Q: What does DFT (r2SCAN) give for Sr<sub>2</sub>Ru<sub>2</sub>GeSi in P4mm?
A: The plasma frequency is 1.45 eV, the rms Fermi velocity is 2.75 ×10⁵ m/s, the resistivity times mean free path is 67.6 ×10⁻¹⁶ Ω m², the lowest plasma frequency is 1.07 eV, the highest plasma frequency is 1.61 eV and the resistivity times mean free path along best axis is 55.4 ×10⁻¹⁶ Ω m².